Computed values

With PBEsol on HSE06 geometries, we obtain for Pd on Al's site in wurtzite AlN in P63mc (charge +2, spin 1/2, about Cs symmetry, nucleus: Al with 4 N at 1.86 to 1.95 Å, 3.21 Å from the atom with the most spin, mean of 2 alike) (remark: the isotropic part lacks core polarization) an isotropic ²⁷Al hyperfine coupling a of 10.0 MHz and an axial ²⁷Al hyperfine coupling b (A∥ = a + 2b) of 1.38 MHz.
Calculations on the Ti-Al pair (Ti_Hf–Al_Si) in zircon-type HfSiO4 (charge 0, spin 1/2, about Cs symmetry, nucleus: Al with 4 O at 1.70 to 1.83 Å, part of the defect, 1.83 Å from the atom with the most spin) with HSE (remark: the isotropic part lacks core polarization) yield an isotropic ²⁷Al hyperfine coupling a of -21.1 MHz and an axial ²⁷Al hyperfine coupling b (A∥ = a + 2b) of 1.46 MHz.
Calculations on the Mg-F pair (Mg_Al–F_O) in sapphire (Al2O3) (charge -1, spin 1/2, about C1 symmetry, nucleus: Al with 5 O at 1.83 to 2.04 Å, with the most spin) with DD-PBE0 on HSE06 geometries (remark: this charge is never the stable one; the isotropic part lacks core polarization) yield an isotropic ²⁷Al hyperfine coupling a of 816 MHz and an axial ²⁷Al hyperfine coupling b (A∥ = a + 2b) of 29.1 MHz.
With HSE, we obtain for the Li-Al pair (Li_Ga–Al_Ga) in beta-Ga2O3 in C2/m, no. 12 (charge +1, spin 3/2, on the Ga site with 4 O at a mean 1.84 Å and the Ga site with 6 O at a mean 2.00 Å, about C1 symmetry, nucleus: Al with 6 O at 1.87 to 2.02 Å, part of the defect, 1.94 Å from the atom with the most spin) (remark: the ground state is unsure; the isotropic part lacks core polarization) an isotropic ²⁷Al hyperfine coupling a of -7.25 MHz and an axial ²⁷Al hyperfine coupling b (A∥ = a + 2b) of 0.42 MHz.
With r2SCAN on HSE06 geometries, we obtain for the Zn-Al pair (Zn_Ga–Al_Ga) in GaN (charge 0, spin 1/2, about C1 symmetry, nucleus: Al with 4 N at 1.86 to 1.91 Å, part of the defect, 3.83 Å from the atom with the most spin) (remark: the isotropic part lacks core polarization) an isotropic ²⁷Al hyperfine coupling a of -2.85 MHz and an axial ²⁷Al hyperfine coupling b (A∥ = a + 2b) of 0.16 MHz.
With HSE, we obtain for the vacancy-Al pair (V_C–Al_C) in C in Fd-3m, no. 227 (charge -2, spin 1/2, about C2h symmetry, nucleus: Al with 6 C at 2.00 to 2.02 Å, part of the defect, 2.02 Å from the atom with the most spin) (remark: the isotropic part lacks core polarization) an isotropic ²⁷Al hyperfine coupling a of -75.1 MHz and an axial ²⁷Al hyperfine coupling b (A∥ = a + 2b) of 1.83 MHz.
Calculations on the Al-Al pair (Al_Sn–Al_Sn) in rutile SnO2 in P42/mnm, no. 136 (charge 0, spin 1, about C1 symmetry, nucleus: Al with 6 O at 1.87 to 2.17 Å, part of the defect, 2.17 Å from the atom with the most spin) with r2SCAN on HSE06 geometries (remark: the isotropic part lacks core polarization) yield an isotropic ²⁷Al hyperfine coupling a of -6.03 MHz and an axial ²⁷Al hyperfine coupling b (A∥ = a + 2b) of 0.41 MHz.
With DD-PBE0 on HSE06 geometries, we obtain for the H-Al pair (H_i–Al_Mg) in MgO (charge +1, spin 1/2, about Cs symmetry, nucleus: Al with 6 O at 1.89 to 1.99 Å, part of the defect, 3.5 Å from the atom with the most spin) (remark: this charge is never the stable one; the isotropic part lacks core polarization) an isotropic ²⁷Al hyperfine coupling a of 7.74 MHz and an axial ²⁷Al hyperfine coupling b (A∥ = a + 2b) of 1.01 MHz.